Simulation summary

At the r2SCAN+rVV10 level, charge-compensated wurtzite Al0.75Sc0.25N with 2.08% of the cation sites and 2.08% of the N sites vacant (fully relaxed, one Al35Sc12N47 SQS, uniform switching through the layered hexagonal (P6_3/mmc) structure) (remark: this method missed its lab check; real films switch at far lower fields) shows a theoretical intrinsic coercivity from the steepest slope of the polarization-reversal path, forward of 13.7 MV/cm and an E_c,int from the path's maximum slope, backward direction of 15.1 MV/cm.
According to optB88-vdW//rev-vdW-DF2, Ti(CH3CH(CH3)O)4 adsorbed on Si-terminated C54-TiSi2(111) precovered with 7.7 Cl per nm² (supercell area of 1.82 nm²) (remark: the same calculation in rev-vdW-DF2 missed its lab check on clean surfaces; the surface itself rearranges; an adsorbed state may be short-lived; may include a further rebuilding of the surface; the clean surface was searched harder than the layer; it binds differently on the clean surface) has an adsorption energy difference from the bare surface (positive if weaker) of 1.08 eV.
According to PBEsol on HSE06 geometries, a complex of a F-on-O substitution and a Sc-on-Mg substitution in periclase (magnesia) (charge 0, spin 1, about Cs symmetry, nucleus: Sc with 5 O at 2.19 to 2.26 Å and 1 F at 2.34 Å, part of the defect and with the most spin) (remark: transition-metal guests' couplings missed their lab check; the ground state is unsure; not a gapped ground state in this method; the orbital term is left out, and may be large) has a Fermi contact hyperfine coupling of ⁴⁵Sc of 76.6 MHz and an anisotropic hyperfine constant b of ⁴⁵Sc (A∥ = a + 2b) of -12.4 MHz.
At the RPBE//rev-vdW-DF2 level, CH2 adsorbed on PF3-precovered Ru(0001) with 2.9 PF3 per nm² (supercell area of 1.02 nm²) (remark: the same calculation in rev-vdW-DF2 missed its lab check on clean surfaces) shows an E_f (vs. CH4(g), H2(g)) of 1.05 eV and an adsorption energy difference from the bare surface (positive if weaker) of 0.11 eV.
According to transition-state theory on rev-vdW-DF2//r2SCAN+rVV10, the etch step (*O)3SiF + COF2(g) → (*O)2SiF2 + *OCOF (COF2 breaking the Si-O back bond) on non-crystalline SiO2 bearing 4.1 fluorine atoms per nm² (Si site with initial bond lengths Si-F 1.56 Å and Si-O 1.61, 1.62, 1.64 Å, breaking the 1.64 Å bond, 1.45 nm² cell) (remark: r2SCAN+rVV10 missed its lab check on barriers; one patch of a glass that a learned potential made; one site of one small amorphous model; the surface is metastable, as it has a lower form) has a common logarithm of the rate in s⁻¹ per empty site for crossing the barrier from the gas at 1 Torr and 25 °C of -23.0, a common logarithm of the rate in s⁻¹ per empty site for crossing the barrier from the gas at 1 Torr and 250 °C of -12.9, a common logarithm of the rate in s⁻¹ per empty site for crossing the barrier from the gas at 1 Torr and 600 °C of -7.3, a base-10 logarithm of the first-order rate constant in s⁻¹ for reaction of the adsorbed reactant at 25 °C of -16.1, a base-10 logarithm of the first-order rate constant in s⁻¹ for reaction of the adsorbed reactant at 250 °C of -4.4 and a base-10 logarithm of the first-order rate constant in s⁻¹ for reaction of the adsorbed reactant at 600 °C of 1.9.
At the r2SCAN+rVV10 level, the reaction O-H* + O-Ta(NMe2)4* → (O)2Ta(NMe2)3* + HNMe2 (later ligand exchange; following O-H* + Ta(NMe2)5 → O-Ta(NMe2)4* + HNMe2; the grafted Ta is bonded to two O and one OH of the surface) on monoclinic HfO2(001) bearing 7.6 bridging OH per nm² (hydroxylated) (cell area 1.06 nm²) (remark: this method missed its lab check on barriers; a higher saddle may lie on the way) shows an activation energy of 0.20 eV and an E_a,rev (from adsorbed products) of 1.14 eV.
At the r2SCAN on r2SCAN+rVV10 geometries level, a C atom (bonded to O and 2 C, and to Pd of the surface; C-O 1.32 Å, C-C 1.46 to 1.51 Å, C-surface Pd 2.19 Å) of intact adsorbed acetylacetone (enol) on clean Pd(111) surface (adsorbed at an areal density of 0.95/nm²) shows a Q_Bader of C (ground state) of 0.70 e, a Bader charge on C in the core-hole state, including the charge of the hole of -0.43 e and a Bader electrons gained by the adsorbate upon core-hole creation (overestimates the charge transfer) of 0.92.
According to ωB97M-V/SMD//B3LYP-D4, the reaction of F⁻ and NH4⁺ with Ge(GeH3)2(OH)-GeH3 in water breaking the Ge-Ge bond (cluster model of Ge) (adduct-free direct pathway, 1 M etchant as a preformed complex, 3 added explicit waters) (remark: this method missed its lab check; ωB97M-V's barriers for Ge and SiGe are far above those from measured etch rates) has a Gibbs free energy of activation ΔG‡ at 25 °C for the greatest climb from the reactants or any previously reached minimum of 130.8 kJ mol⁻¹ and a log10 of the pseudo-first-order Eyring rate constant per bond in s⁻¹ at 25 °C and 1 mol/L preassociated etchant of -10.1.
At the r²SCAN level, the 13 non-hydroxyl O atoms (those within 4 Å of the defect) at interstitial H (charge +1; as a hydroxyl; nearest metals Zn at 2.2 Å, Ga at 2.5 Å, Zn at 2.5 Å, Zn at 2.9 Å and Ga at 3.0 Å) in non-crystalline Ga-Zn oxide of metal composition Ga:Zn = 1:2 (remark: not checked against measurements; a learned potential made the glass; without the cell's charged background, about 0.2 eV higher per unit of positive charge) shows an average O 1s XPS binding-energy shift (initial-state approximation, referenced to the same atoms without the defect) of 0.21 eV.
According to r²SCAN, a substrate-free layer, 1.89 nm thick, parallel to the (110) plane of hafnium disilicide [Cmcm, No. 63] (32-layer slab, Si-terminated on both sides, outermost Si–Si interlayer spacing 0.38 Å before relaxation, transport along [001] at 300 K) (remark: not checked against measurements) has a ballistic conductance per unit width for a Fermi level shift of -0.2 eV of 6.26 G₀/nm, a ballistic conductance per unit width for a Fermi level shift of -0.1 eV of 6.64 G₀/nm, a ballistic conductance per unit width for a Fermi level shift of +0.1 eV of 5.91 G₀/nm and a ballistic conductance per unit width for a Fermi level shift of +0.2 eV of 6.14 G₀/nm.
At the harmonic transition-state theory on optB88-vdW//rev-vdW-DF2 level, the surface reaction MoO2Br2_ad → MoOBr2_ad + O_ad on Si-terminated MoSi2(112) (tetragonal phase) in the presence of 19.4 coadsorbed Mo per nm² (supercell area of 1.24 nm²) (remark: the same calculation in rev-vdW-DF2 missed its lab check on clean surfaces' barriers; the barrier may be far too high, as the path may not begin at the reactant's lowest pose; may be too fast, as any rise to the separated fragments isn't counted) shows a log10 of the fraction of gas-phase collisions with the surface that lead to reaction at 300 °C of 0.0.
At the binary-encounter-Bethe (BEB) theory on G0W0 levels//ωB97X-D3(BJ) level, gaseous GaF3(NHMe2) (name: (dimethylamine)trifluorogallium) (remark: not checked against measurements) shows a total electron impact ionisation cross-section at 200 eV of 12.4 Å², a total electron impact ionisation cross-section at 500 eV of 8.03 Å² and a total electron impact ionisation cross-section at 1000 eV of 5.11 Å².
At the HSE06 + transition-state theory with a kT/h prefactor level, a Si dangling bond (backed by three O) near the interface of SiO2 on Si(001) (3.1 Å into the amorphous SiO2 from interface 1, total charge 0, reaction: Si-H + H2O → Si-OH + H2) (remark: one path at one site in one model; not checked against measurements) shows a log10 k_f (k_f in s⁻¹, ZPE-corrected) at 125 °C of -7.7, a log10 k_f (k_f in s⁻¹, ZPE-corrected) at 400 °C of 0.9, a log10 of the ZPE-corrected reverse rate constant in s⁻¹ at 125 °C of -18.2 and a log10 of the ZPE-corrected reverse rate constant in s⁻¹ at 400 °C of -5.3.
According to r2SCAN+rVV10, polar orthorhombic (Pca21) HfO2 with La on 6.25% of the cation sites and Ta on 6.25% of the cation sites (clamped to the polar phase's (001) plane at -2% biaxial strain, in its own lowest orientation, one quasi-random Hf28La2Ta2O64 cell) has an effective coordination number of oxygen of 3.3 and a mean bond length around O of 2.128 Å.
At the level of a mean-field microkinetic model on rev-vdW-DF2 (worse than guessing on published processes), thermal ALD of Ni on Ni(111) from Ni(iPr-dad)2, then HI, then H2 (doses: 10 Pa for 2 s then 100 Pa for 10 s then 100 Pa for 10 s, with 5 s purges, iPr-dad: 1,4-diisopropyl-1,4-diazabutadiene) (remark: this model missed its lab check; the model has no sink for the precursor's carbon, so any that stays limits growth; by-products leave only because the model's crowding weakens their binding; self-limited growth) shows a net Ni loading per cycle at T = 300 °C of 1.0 atoms/nm².
At the rev-vdW-DF2//r2SCAN+rVV10 level, the reaction Ni(tfac)2* + 2 H* (on O) → Ni vacancy holding 2 H + Ni(tfac)2(g) (tfac = trifluoroacetylacetonate) at a top Ni atom (originally bonded to 5 O) on clean (100) surface of NiO (1.38 nm² supercell) (remark: not checked against measurements; another spin state is close in energy; crowded by its periodic images) shows an E_des of the etch product of 1.75 eV.
According to r²SCAN, Bi on Al's site in α-Al2O3 [R-3c] (charge +2) has an on-site spring constant k_min of bismuth in the most compliant direction of 35.8 eV/Å², a Bi self-force constant in the principal direction of intermediate stiffness of 44.4 eV/Å² and a maximum principal value of the onsite force-constant tensor Φ_ii of the bismuth atom of 44.4 eV/Å².
At the PBEsol ΔSCF on r2SCAN+rVV10 geometries level, an I atom (bonded to Si) of intact adsorbed SiH2I2 on bare Si0.5Ge0.5(100), with buckled dimers (p(2×2)) (coverage 0.82 per nm²) (remark: not checked against measurements; one random arrangement of the alloy; at best metastable, as a reacted form is lower; less sure, as electrons probably drifted into a level that the hole pulls down) shows a chemical shift ΔE_b of the iodine 3d5/2 binding energy relative to iodine bonded to silicon in SiH2I2 vapour of -1.09 eV.
At the G0W0@ωB97X-D3(BJ)//ωB97X-D3(BJ) level, gaseous CF3SF5 (name: trifluoromethylsulfur pentafluoride) shows a binding energy of occupied level 7 counted down from the HOMO, degenerate levels counted once of 19.4 eV.
At the r²SCAN level, a Ga atom (bonded to 5 O; 3.14 Å from the defect) at an O vacancy (charge +2; the missing O was bonded to 1 In and 2 Ga; nearest metals Ga at 2.4 Å, Ga at 2.6 Å, In at 2.6 Å, In at 3.0 Å and Ga at 3.1 Å) in non-crystalline In-Ga oxide of metal composition In:Ga = 1:5 (remark: such values missed their lab check; a learned potential made the glass; includes a lasting rearrangement of the glass) shows a NQCC C_Q for Ga-71 of -8.7 MHz and an electric field gradient asymmetry parameter of 0.58.
According to r²SCAN, molybdenum monophosphide [P-6m2, No. 187] (WC prototype, fully relaxed shear in the (0001)[2-1-10] slip system) (remark: past the first instability in r2SCAN) has a Mo-P bond length (most elongated bond of this type) under a shear strain of 24.5% of 2.804 Å, a Mo-P bond length (most elongated bond of this type) under a shear strain of 28% of 2.863 Å and a Mo-P bond length (most elongated bond of this type) under a shear strain of 31.5% of 2.924 Å.
At the GGA-PBEsol level, a substrate-free layer, 1.84 nm thick, parallel to the (11-20) plane of cobalt metal [P63/mmc, No. 194] (number of atomic layers N = 15) (remark: not checked against measurements) shows an excess energy with respect to bulk at 0 K of 0.206 eV/atom and a (E − E_bulk)/A at 0 K (A the nominal surface area) of 2.93 J m⁻².
According to binary-encounter-Bethe (BEB) theory on Hartree-Fock orbitals with an ωB97M-V threshold, gaseous MoH2F3 (name: trifluorodihydridomolybdenum) (remark: not checked against measurements) has a total electron impact ionisation cross-section at 10 eV of 0.00811 Å², a total electron impact ionisation cross-section at 12 eV of 0.0882 Å² and a total electron impact ionisation cross-section at 15 eV of 0.352 Å².
At the HSE06 (partly with r2SCAN force constants) + T-matrix and Boltzmann transport level, interstitial Al in zinc-blende InAs [F-43m] (charge +3, no free-carrier scattering, 1e20 defects/cm³) (remark: the same calculation in r2SCAN missed its lab check on dopants that give free carriers; the defect's scattering is probably a little low) shows a mode-averaged phonon-defect scattering rate at 0.5 THz with only the interatomic force constants (IFCs) perturbed of 0.031 ns⁻¹, a mode-averaged phonon-defect scattering rate at 1 THz with only the interatomic force constants (IFCs) perturbed of 2.3 ns⁻¹, a mode-averaged phonon-defect scattering rate at 1.5 THz with only the interatomic force constants (IFCs) perturbed of 75 ns⁻¹ and a mode-averaged phonon-defect scattering rate at 2 THz with only the interatomic force constants (IFCs) perturbed of 66 ns⁻¹.
According to DD-PBE0 on HSE06 geometries, a vanadium-on-Hf substitution in hafnon (hafnium orthosilicate) (charge -1, spin 1, about Cs symmetry, nucleus: Si with 4 O at 1.62 to 1.63 Å, 2.85 Å from the atom with the most spin) (remark: the isotropic part lacks core polarization) has an A_iso(²⁹Si) of -0.89 MHz and an anisotropic ²⁹Si hyperfine constant b (A∥ = a + 2b) of -0.67 MHz.
At the PBEsol on r2SCAN geometries level, a Ti-on-Si substitution in trinickel silicide [Pm-3m, No. 221] (remark: not checked against measurements) shows a defect formation energy of dissolved Ti, chemical potentials fixed by bulk Ti and bulk Si of 0.30 eV.
At the HSE06-D3(BJ)//r2SCAN+rVV10 level, the etch step (*N)2(*NH)Si(OH) + H2O(g) → (*N)(*NH)Si(OH)2 + *NH (H2O breaking the Si-N back bond (to *N), with a neighbouring group of the surface as the proton's relay) on OH/NH-terminated β-Si3N4(0001) (6.0 OH/nm², 6.0 NH/nm²) (cell area 1.50 nm²) (remark: one edge is a state of the slab's back; the surface is metastable, as it has a lower form) shows a calculated band gap of the thin slab before the reaction step, including surface states of 5.02 eV, a slab HOMO energy vs. vacuum before the reaction step of -7.26 eV, an energy of the lowest unoccupied state of the initial slab, referenced to vacuum of -2.24 eV and a calculated bandgap of the thin slab with surface states in the adsorbed-product configuration of 5.05 eV.
At the HSE level, an Ir-on-Al substitution in ordered Sc0.125Al0.875N [Cm, No. 8] (ordered compound, not a random alloy, Wyckoff site 2a, 4 × N at d_avg = 1.91 Å, Δμ_i = 0 for every element i (relative to the pure element)) (remark: a hybrid suits this metal reservoir poorly; not checked against measurements) shows a charge-state -2 formation energy (E_F at the VB maximum) of 13.88 eV, a charge-state -3 formation energy (E_F at the VB maximum) of 18.61 eV and a charge-state -4 formation energy (E_F at the VB maximum) of 23.80 eV.
At the rev-vdW-DF2 level, the reaction HCOOH* → HCO* + OH* on Ir(111) precovered with 3.9 CO per nm² (1.03 nm² cell) (remark: this method missed its lab check on clean surfaces' barriers) shows an intrinsic activation energy of the surface step, from the adsorbed reactant of 0.47 eV, a reverse activation barrier from the separately adsorbed products of 0.17 eV and a transition-state energy relative to that on the clean surface, both referenced to the gas phase of 0.15 eV.
According to RPBE on r2SCAN geometries, iridium impurity atoms dissolved in niobium mononitride [P-6m2, No. 187] (element-rich limits at μ_i = μ_i(pure element) or where a vacancy formation energy reaches zero, other compounds neglected) (remark: the same calculation in r2SCAN missed its lab check) has a Nb-rich equilibrium activation enthalpy of diffusion via V_Nb, with its most stable site as the zero of energy of 4.91 eV, an activation energy for N-vacancy-mediated diffusion at equilibrium under Nb-rich conditions, referenced to the most stable site of 6.14 eV, an activation energy for Nb-vacancy-mediated diffusion at equilibrium under N-rich conditions, referenced to the most stable site of 3.00 eV and a N-rich equilibrium activation enthalpy of diffusion via V_N, with its most stable site as the zero of energy of 11.86 eV.
At the HSE06 on r2SCAN geometries level, a Ga atom (bonded to 4 O; 3.62 Å from the defect) at an O vacancy holding two H (charge 0; as two H on metals; the missing O was bonded to 2 Ga; nearest metals Ga at 1.7 Å, Ga at 1.9 Å, Ga at 2.6 Å, In at 3.4 Å and In at 3.5 Å) in non-crystalline In-Ga oxide of metal composition In:Ga = 1:2 (remark: such values missed their lab check; a learned potential made the glass; includes a lasting rearrangement of the glass) shows a NQCC C_Q for Ga-71 of 20.3 MHz.
At the LAK on r2SCAN geometries level, a Ga atom (bonded to 4 O; to 5 O without the defect; 2.38 Å from the defect) at an O vacancy (charge +2; the missing O was bonded to 2 Ga and 1 Zn; nearest metals Ga at 1.6 Å, Ga at 2.4 Å, Zn at 2.7 Å, Ga at 3.0 Å and Ga at 3.5 Å) in amorphous In-Ga-Zn-O (In:Ga:Zn = 1:4:1) (remark: such values missed their lab check; a learned potential made the glass; includes a lasting rearrangement of the glass) shows a NQCC C_Q for Ga-71 of -11.3 MHz.